Calculated properties

KZnAs in P63/mmc by r²SCAN+SOC (remark: The undoped crystal's own electrons and holes change the coefficient by 10 μV/K or more up to 10¹⁸ per cm³ at 900 K, and the second set's often at heavier doping and lower temperature too. Those values hang on the gap, and on giving electrons and holes the same relaxation time. r2SCAN usually makes a gap too narrow. HSE06 gives these bands a gap of 1.15 eV) → intrinsic electron or hole concentration at 600 K 3.3e+15 cm^-3, intrinsic electron or hole concentration at 900 K 1.1e+17 cm^-3
SrAg2GeSeS3 in P1 by HSE06+SOC → intrinsic electron or hole concentration at 600 K 8.4e+13 cm^-3, intrinsic electron or hole concentration at 900 K 9.7e+15 cm^-3
PtSnO4 in I41md by r²SCAN+SOC (remark: The undoped crystal's own electrons and holes change the coefficient by 10 μV/K or more up to 10¹⁸ per cm³ at 900 K, and the second set's often at heavier doping and lower temperature too. Those values hang on the gap, and on giving electrons and holes the same relaxation time. r2SCAN usually makes a gap too narrow. HSE06 gives these bands a gap of 2.63 eV) → intrinsic electron or hole concentration at 900 K 2e+17 cm^-3
Sr3As2 in Pnma by HSE06+SOC → intrinsic electron or hole concentration at 900 K 1.4e+16 cm^-3
SrCd2As2 in P-3m1 by HSE06+SOC → intrinsic electron or hole concentration at 600 K 2.1e+15 cm^-3, intrinsic electron or hole concentration at 900 K 7.7e+16 cm^-3
Ag5AuF6 in C2/m by HSE06+SOC → intrinsic electron or hole concentration at 900 K 4.8e+15 cm^-3
DyPdSb in P63mc by HSE06 → intrinsic electron or hole concentration at 300 K 8e+19 cm^-3, intrinsic electron or hole concentration at 600 K 1e+20 cm^-3, intrinsic electron or hole concentration at 900 K 1.4e+20 cm^-3
Ca4P2Se in Fd-3m by r²SCAN+SOC → intrinsic electron or hole concentration at 900 K 1.3e+16 cm^-3
LiB6C in Amm2 by r²SCAN+SOC → intrinsic electron or hole concentration at 900 K 4.5e+15 cm^-3
HgInAsSe in R3m by r²SCAN+SOC (remark: The undoped crystal's own electrons and holes change the coefficient by 10 μV/K or more up to 10¹⁹ per cm³ at 300 K, up to 10¹⁹ at 600 K and up to 10²⁰ at 900 K, and the second set's often at heavier doping and lower temperature too. Those values, of which some even have their sign reversed, hang on the gap, and on giving electrons and holes the same relaxation time. r2SCAN can close a real gap) → intrinsic electron or hole concentration at 300 K 8.9e+17 cm^-3, intrinsic electron or hole concentration at 600 K 3.5e+18 cm^-3, intrinsic electron or hole concentration at 900 K 8.3e+18 cm^-3
Fe3C-type Pd3Si by r²SCAN+SOC (remark: The undoped crystal's own electrons and holes change the coefficient by 10 μV/K or more up to 10²¹ per cm³ at 300 K, up to 10²¹ at 600 K and up to 10²¹ at 900 K, and the second set's often at heavier doping and lower temperature too. Those values, of which some even have their sign reversed, hang on the overlap, and on giving electrons and holes the same relaxation time) → intrinsic electron or hole concentration at 300 K 9.6e+20 cm^-3, intrinsic electron or hole concentration at 600 K 1.1e+21 cm^-3, intrinsic electron or hole concentration at 900 K 1.3e+21 cm^-3
Ag2Sc2TiS6 in P-31m by r²SCAN+SOC (remark: The undoped crystal's own electrons and holes change the coefficient by 10 μV/K or more up to 10¹⁸ per cm³ at 600 K and up to 10¹⁹ at 900 K, and the second set's often at heavier doping and lower temperature too. Those values hang on the gap, and on giving electrons and holes the same relaxation time. r2SCAN usually makes a gap too narrow. HSE06 gives these bands a gap of 1.23 eV) → intrinsic electron or hole concentration at 600 K 2.1e+17 cm^-3, intrinsic electron or hole concentration at 900 K 4.4e+18 cm^-3